Task: estimate the r2SCAN+rVV10//rev-vdW-DF2 result for the reaction Ti(C6H6)2(g) + 1/2 [AlI3]2(g) + 3/2 H2(g) → TiAl(s) + 2 C6H6(g) + 3 HI(g) (remark: this method missed its lab check, putting depositions too far uphill).
Answer: ΔE_elec of reaction 2.72 eV, reaction free energy at 200 °C with each gas at 1 bar 1.25 eV, reaction free energy at 300 °C with each gas at 1 bar 0.97 eV and reaction free energy at 400 °C with each gas at 1 bar 0.69 eV

Q: What does r2SCAN + T-matrix and Boltzmann transport give for Ge on Si's site in β-Si3N4 [P63/m] (charge -2, Ge relaxed off the site, like an interstitial beside a vacancy, no free-carrier scattering, 1e20 defects/cm³, averaged over directions) (remark: this method missed its lab check on dopants that give free carriers; the defect's scattering is probably a little low; may not be converged in the phonon mesh; this method makes the pure crystal's conductivity far too high)?
A: The phonon thermal conductivity kph at room temperature for a Casimir length of 20 nm is 16.3 W/m-K, the phonon thermal conductivity kph at room temperature for a Casimir length of 100 nm is 29.2 W/m-K and the phonon thermal conductivity kph at room temperature for a Casimir length of 1000 nm is 48.8 W/m-K.

Task: estimate the r2SCAN+rVV10 with PBEsol's Born charges and ε∞ result for the anatase polymorph of TiO2 with 1 In and 1 Sb incorporated substitutionally at Ti sites for every 8 formula units (lowest-energy configuration in the search, zero-stress geometry, symmetry P1, a ≤ b along the parent anatase axes, single-domain crystal at constant strain, 0 K) (remark: this method missed its lab check; the cell is polar, so this may be a frozen ferroelectric's response).
Answer: average static dielectric constant 48.4, total (electronic + ionic) dielectric constant along a 56.1, εb(0) 65.5 and static k value in the c direction 23.5

Q: What does r2SCAN+rVV10 give for the reaction O-H* + Ti(NMe2)4 → O-Ti(NMe2)3* + HNMe2 (Ti(NMe2)4 = tetrakis(dimethylamido)titanium) at a full inhibitor layer of (dimethylamino)trimethylsilane (bound by SiMe3(NMe2) + H* → SiC3H9* + C2H7N; 3.4 per nm²), less one molecule per cell, on amorphous TiO2 with 4.1 OH per nm² (1.46 nm² cell) (remark: not checked against measurements; one patch of a glass that a learned potential made)?
A: The transition-state energy relative to the separated reactants is -0.93 eV, the adsorbed-product state energy with respect to the isolated reactants is -1.73 eV and the reaction energy from the separated reactants to the separated products is -1.43 eV.

Q: What does transition-state theory on optB88-vdW//r2SCAN+rVV10 give for the reaction O-H* + SiMe2(tBu)(NMe2) → O-SiMe2(tBu)* + HNMe2 (SiMe2(tBu)(NMe2) = (tert-butyl)(dimethylamino)dimethylsilane) on methyl-terminated amorphous SiO2 with residual OH (2.8 Si-CH3 and 1.4 OH per nm²), a model of SiOCH (in-plane cell area 1.45 nm², pressure of the gas 10 Pa) (remark: r2SCAN+rVV10 missed its lab check on sticking probabilities; one patch of a glass that a learned potential made; the slab may have a lower form)?
A: The Arrhenius activation energy at 250 °C, relative to the adsorbed state is 0.62 eV, the base-10 logarithm of the unimolecular rate constant from the adsorbed state in s⁻¹ at 250 °C is 5.5, the log10 of the rate constant of the reverse reaction in s⁻¹ at 250 °C is -1.8 and the log10 of the reaction probability at 250 °C is -4.3.

Task: estimate the r2SCAN molecular dynamics result for the recoil ejection of Br from the surface of Br-substituted H:Si(100)-(2×1) (0.8 Br/nm² replacing H, originally one H per dimer atom) (outermost Br coordinated to 1 Si of the surface, one run after a 4.922 eV kick straight out along the normal, lateral cell area 1.18 nm², 0 K).
Answer: force pulling the Br atom back toward the surface at 16.19 fs 2.15 eV/Å, force pulling the Br atom back toward the surface at 33.79 fs 2.12 eV/Å, force pulling the Br atom back toward the surface at 53.59 fs 1.86 eV/Å, force pulling the Br atom back toward the surface at 77.79 fs 1.40 eV/Å and force pulling the Br atom back toward the surface at 110.79 fs 0.51 eV/Å

Task: estimate the HSE06 result for the C–H complex (C_O–H_i) in bixbyite In2O3 [Ia-3] (most favourable atomic arrangement for each defect charge) (remark: not checked against measurements).
Answer: ΔEf (q = -1, EF = E_VBM) at a hydrostatic volume change ΔV/V0 = -1.5% 126 meV, ΔEf (q = -1, EF = E_VBM) at a hydrostatic volume change ΔV/V0 = +1.5% -124 meV, E_f(ε) − E_f(0) for charge state q = -1 with EF at the VBM, biaxial strain ε = -2% in the (001) plane, most favorable orientation 100 meV, ΔE_form (-1% strain, uniaxial stress ∥ [110], q = -1, EF at VBM, most stable orientation) 16 meV and ΔE_form (+1% strain, uniaxial stress ∥ [110], q = -1, EF at VBM, most stable orientation) -41 meV

Task: estimate the DD-PBE0 on HSE06 geometries result for interstitial C in C [Fd-3m] (charge +1, spin 1/2, about D2 symmetry, nucleus: C with 4 C at 1.51 to 1.55 Å, 2.19 Å from the atom with the most spin, mean of 4 alike).
Answer: isotropic ¹³C hyperfine coupling constant 9.96 MHz, ¹³C anisotropic hyperfine parameter b (A∥ = a + 2b) 0.88 MHz and N↑ − N↓ in the atom's Voronoi cell 0.004 electrons

Q: What does r2SCAN-D4//ωB97X-D3(BJ) give for the gas-phase dissociation MoCl3(OiPr) → MoCl2(OiPr) + Cl (remark: not checked against measurements)?
A: The bond cleavage energy at 0 K is 3.63 eV.

Task: estimate the r²SCAN result for an O atom (bonded to 4 Zn; 2.78 Å from the defect) at interstitial H (charge -1; as H on metal; nearest metals Zn at 1.6 Å, Zn at 1.7 Å, Zn at 2.4 Å, Zn at 2.6 Å and Zn at 3.1 Å) in amorphous In-Zn oxide (In:Zn = 1:5) (remark: such values missed their lab check; a learned potential made the glass; usually not the lowest form at this charge).
Answer: ¹⁷O NMR quadrupolar coupling parameter C_Q 1.01 MHz and quadrupolar asymmetry parameter ηQ 0.36

Q: What does optB88-vdW//rev-vdW-DF2 give for the reaction Ni(tmeda)(CH3)Cl* + H* → Ni(tmeda)Cl* + CH4* on Al/Ni-terminated NiAl(110) (tmeda: tetramethylethylenediamine) (remark: this method puts whole depositions too far uphill; a bond is so stretched that an adsorbate may be little more than its pieces)?
A: The reaction energy with each species adsorbed separately is -1.34 eV.

Q: What does HSE06 on r2SCAN geometries give for an In atom (bonded to 6 O; 3.83 Å from the defect) at interstitial H (charge -1; as H on metal; nearest metals Ga at 1.8 Å, In at 1.8 Å, In at 2.9 Å, Ga at 3.0 Å and Ga at 3.3 Å) in non-crystalline In-Ga oxide of metal composition In:Ga = 2:1 (remark: such values missed their lab check, which had only other elements; a learned potential made the glass; usually not the lowest form at this charge)?
A: The C_Q(¹¹⁵In) is 108 MHz.

Q: What does harmonic transition-state theory on optB88-vdW//rev-vdW-DF2 give for cleavage of fluorine from surface-bound SiF2I2, with SiFI2 and F both staying adsorbed, on tetragonal MoSi2(112) terminated by silicon (remark: the same calculation in rev-vdW-DF2 missed its lab check on barriers)?
A: The log10 k_fwd (s⁻¹) at 200 °C is 4.7, the log10 k_fwd (s⁻¹) at 300 °C is 6.1, the log10 k_fwd (s⁻¹) at 400 °C is 7.2, the 300 °C reverse rate constant per site at unit coverages, log10(k/s⁻¹) is -4.6 and the log10 of the fraction of gas-phase collisions with the surface that lead to reaction at 300 °C is -5.5.

Q: What does LDA give for Sc-substituted wurtzite AlN (33.3% cation-site substitution) (zero pressure, one Al32Sc16N48 SQS) (remark: the same calculation in r2SCAN+rVV10 missed its lab check)?
A: The ordinary component of the high-frequency dielectric tensor, E ⊥ c is 5.35 and the high-frequency dielectric constant parallel to the c axis is 5.66.

Task: estimate the TASK on r2SCAN geometries result for 4H-SiC (P63mc) doped with antimony to 1.3×10²¹ cm⁻³ (2.78% of the carbon sites) (neutral dopants periodically arranged on hexagonal sites (4 Si neighbors, symmetry 3m), undoped lattice constants from r2SCAN, SOC omitted) (remark: not checked against measurements; another form is close in energy, and other methods may prefer it).
Answer: unfolded spectral weight at the Fermi level 68 %, Sb character of the band at the Fermi surface 5.4 % and projected weight of the undoped band on the atom to be replaced, at the Fermi surface 0.7 %

Task: estimate the transition-state theory on optB88-vdW//r2SCAN+rVV10 result for MoO2Cl2 adsorbed on a full inhibitor layer of hexanethiol (bound by HexSH + OH* → C6H13S* + H2O; 4.5 per nm²), less one molecule per cell, on amorphous Al2O3 with 7.2 OH per nm² (1.11 nm² cell) (remark: not checked against measurements; one patch of a glass that a learned potential made; the slab has a lower form; with estimated vibrations).
Answer: log10 of the molecular desorption rate constant in s⁻¹ at 250 °C 11.6 and log10 of the molecular desorption rate constant in s⁻¹ at 400 °C 12.7

Q: What does HSE06//r2SCAN+rVV10 give for the reaction HCl(g) → HCl(surface, split or whole) on wurtzite-phase ZnO(0001), hydroxylated at 5.6 bridging OH per nm², with a subsequently adsorbed load of 7.4 HCl per nm² (1.08 nm^2 surface supercell) (remark: not checked against measurements; a rebuilt layer, which a real surface needn't reach; the polar slab has an unscreened field)?
A: The mean reaction energy between zero coverage and this coverage is -1.42 eV and the mean reaction energy between 5.6 nm⁻² and this coverage is -0.38 eV.

Q: What does ωB97M-V//ωB97X-D3(BJ) give for the gas-phase reaction Hf(CH3)2Cp2 + SiH3OH → Hf(OSiH3)(CH3)2Cp + CpH (second reactant: a molecular model of a lone silanol, in its smallest model; surface modeled: silica) (remark: not checked against measurements)?
A: The enthalpy of reaction at 298 K is -5.0 kJ/mol, the ΔGr at 1 bar and 100 °C is -21.5 kJ/mol, the ΔGr at 1 bar and 200 °C is -24.8 kJ/mol, the ΔGr at 1 bar and 300 °C is -27.8 kJ/mol and the ΔGr at 1 bar and 400 °C is -30.6 kJ/mol.

Task: estimate the B2GP-PLYP-D3(BJ)//ωB97X-D3(BJ) result for gaseous CoCl2(OMe2) (name: dichloro(dimethyl ether)cobalt) (remark: not checked against measurements).
Answer: vertical IP 9.64 eV, first adiabatic ionization energy 9.12 eV, electron affinity at the fixed neutral geometry 1.61 eV, electron affinity (adiabatic, anion in loosely held pieces) 2.02 eV and VDE (fragmented anion, loosely held together) 3.06 eV

Q: What does r2SCAN+rVV10 give for the reaction MoO2Cl2 → MoOCl2* + O* at a full inhibitor layer of ethanol (bound by EtOH → C2H5O* + H*; 5.1 per nm²) on bare TiSi2 (C54) (001) (simulation cell cross-section 1.57 nm²) (remark: not checked against measurements; the inhibitors move aside, over an unknown barrier; the slab has a lower form)?
A: The adsorbed-product state energy with respect to the isolated reactants is -2.13 eV.

Task: estimate the transition-state theory with Eckart tunneling on ωB97M-V//ωB97X-D3(BJ) result for the gas-phase ligand exchange SiCl4 + SiH4 → SiHCl3 + SiH3Cl (remark: not checked against measurements).
Answer: log10 of the ratio of reaction rate to collision rate at 100 °C in the high-pressure limit -30.1, log10 of the ratio of reaction rate to collision rate at 200 °C in the high-pressure limit -24.5, log10 of the ratio of reaction rate to collision rate at 300 °C in the high-pressure limit -20.9 and log10 of the ratio of reaction rate to collision rate at 400 °C in the high-pressure limit -18.3

Task: estimate the PBE0-D3(BJ)//ωB97X-D3(BJ) result for gaseous VO(OH)2⁻ (triplet, anion of: dihydroxooxovanadium) (remark: the singlet is spin-contaminated, so the true gap may differ much).
Answer: Eel(S = 0) − Eel(S = 1) 0.24 eV

Q: What does r2SCAN with HSE06 band edges give for an interstitial B atom (B_i) in ordered Sc0.125Al0.875N [Cm] (atomically ordered alloy, growth limit most favourable to defect formation, boron chemical potential of -0.37 eV measured from the element) (remark: a lower state may be missing; the host itself is unstable; the chemical potentials are unsure; an unsure finite-size correction; not checked against measurements)?
A: The formation energy at the VBM for charge state +3 is -4.74 eV and the formation energy at the VBM for charge state -3 is 19.38 eV.

Q: What does rev-vdW-DF2 give for Rh(acac)(cod) adsorbed on Rh(111) precovered with 5.1 H per nm² (1.57 nm² cell, acac: acetylacetonate, cod: 1,5-cyclooctadiene)?
A: The sum of net atomic Bader charges over the adsorbate is -0.32 e, the adsorption-induced work function change is -1.28 eV and the highest unscaled harmonic adsorbate frequency ω_max is 3032 cm^-1.